| Compound | Space group | Method | Long-wavelength limit of the optical refractive index n∞ | ion-clamped dielectric constant | Refractive index at 589 nm | Long-wavelength birefringence | Birefringence at a wavelength of 589 nm | V-number |
|---|---|---|---|---|---|---|---|---|
| C₂₈H₁₈N₆O₁₀Zn₂ | P1̄ | r2SCAN+rVV10 shifted to the HSE06 gap | 1.80 | 3.24 | 1.85 | 0.257 | 0.288 | 20 |